DFT results

HSE06 on r2SCAN geometries predicts that an H atom (neighbours In at 1.85 Å (which has 4 O), In at 1.97 Å (4 O); nearest O at 2.65 and 2.74 Å) at an O vacancy holding two H (charge +2; as one H on metal and a hydroxyl; the missing O was bonded to 2 In and 1 Zn; nearest metals In at 2.0 Å, In at 2.3 Å, Zn at 2.7 Å, Ga at 3.4 Å and Ga at 3.6 Å) in amorphous InGaZnO4 (remark: such values missed their lab check, which had only other elements; a learned potential made the glass; the structure isn't a minimum in HSE06) has a C_Q (e²qQ/h) of ²H of 0.047 MHz and an asymmetry ηQ of the quadrupole coupling tensor of 0.60.

LAK on r2SCAN geometries gives an H atom (neighbours Ga at 1.61 Å (which has 4 O), Zn at 1.78 Å (3 O); nearest O at 2.26 and 2.57 Å) at an O vacancy holding one H (charge -1; as H on metal; the missing O was bonded to 1 Ga and 2 Zn; nearest metals In at 1.6 Å, In at 1.8 Å, Zn at 1.9 Å, Zn at 3.5 Å and In at 3.6 Å) in amorphous 5:1:3 indium-gallium-zinc oxide (remark: such values missed their lab check, which had only other elements; a learned potential made the glass; it may ionize in a larger cell; metals trap two of the electrons, and in HSE06 such forms are almost never as stable as charge +1) a C_Q (e²qQ/h) of ²H of 0.083 MHz and an asymmetry ηQ of the quadrupole coupling tensor of 0.25.

r2SCAN predicts that an H atom (of a hydroxyl; nearest O at 0.969 and 2.32 Å; its O has Zn at 2.03 Å (which has 4 O), In at 2.21 Å (5 O), In at 2.38 Å (7 O)) at an O vacancy holding two H (charge +2; as one H on metal and a hydroxyl; the missing O was bonded to 3 In and 1 Zn; nearest metals Zn at 1.8 Å, In at 2.1 Å, In at 2.4 Å, In at 2.4 Å and Ga at 3.8 Å) in amorphous 2:1:1 indium-gallium-zinc oxide (remark: such values missed their lab check, which had only other elements; a learned potential made the glass) has a C_Q (e²qQ/h) of ²H of 0.290 MHz and an asymmetry ηQ of the quadrupole coupling tensor of 0.03.

LAK on r2SCAN geometries predicts that an H atom (of a hydroxyl; nearest O at 1.008 and 1.60 Å; its O has Ga at 2.11 Å (which has 6 O), In at 2.18 Å (6 O), In at 2.51 Å (6 O)) at interstitial H (charge +1; as a hydroxyl; nearest metals Ga at 2.5 Å, In at 2.5 Å, In at 2.6 Å, Ga at 2.7 Å and In at 2.8 Å) in amorphous 4:2:3 indium-gallium-zinc oxide (remark: such values missed their lab check, which had only other elements; a learned potential made the glass) has a C_Q (e²qQ/h) of ²H of 0.170 MHz and an asymmetry ηQ of the quadrupole coupling tensor of 0.08.

HSE06 on r2SCAN geometries predicts that an H atom (of a hydroxyl; nearest O at 0.970 and 2.37 Å; its O has Ga at 1.92 Å (which has 3 O), In at 2.32 Å (6 O), In at 2.34 Å (6 O)) at an O vacancy holding two H (charge +2; as one H on metal and a hydroxyl; the missing O was bonded to 2 In and 2 Ga; nearest metals Ga at 2.0 Å, In at 2.2 Å, Ga at 2.2 Å, In at 2.7 Å and Ga at 3.4 Å) in amorphous In-Ga oxide (In:Ga = 3:1) (remark: such values missed their lab check, which had only other elements; a learned potential made the glass) has a C_Q (e²qQ/h) of ²H of 0.290 MHz and an asymmetry ηQ of the quadrupole coupling tensor of 0.04.

r2SCAN predicts that an H atom (neighbours Zn at 1.67 Å (which has 3 O), In at 1.87 Å (5 O); nearest O at 2.31 and 2.60 Å) at an O vacancy holding one H (charge -1; as H on metal; the missing O was bonded to 2 In and 2 Zn; nearest metals In at 1.3 Å, In at 1.7 Å, In at 2.8 Å, Zn at 3.8 Å and Ga at 3.8 Å) in amorphous 3:1:2 indium-gallium-zinc oxide (remark: such values missed their lab check, which had only other elements; a learned potential made the glass; metals trap two of the electrons, and in HSE06 such forms are almost never as stable as charge +1) has a C_Q (e²qQ/h) of ²H of 0.076 MHz and an asymmetry ηQ of the quadrupole coupling tensor of 0.15.

LAK on r2SCAN geometries gives an H atom (neighbours Zn at 1.67 Å (which has 3 O), Zn at 1.72 Å (3 O), In at 2.36 Å (5 O); nearest O at 2.71 and 2.72 Å) at an O vacancy holding one H (charge +1; as H on metal; the missing O was bonded to 1 In, 1 Ga and 2 Zn; nearest metals Zn at 1.9 Å, Zn at 1.9 Å, In at 2.3 Å, Ga at 2.9 Å and Ga at 3.6 Å) in amorphous 1:1:2 indium-gallium-zinc oxide (remark: such values missed their lab check, which had only other elements; a learned potential made the glass) a C_Q (e²qQ/h) of ²H of 0.053 MHz and an asymmetry ηQ of the quadrupole coupling tensor of 0.73.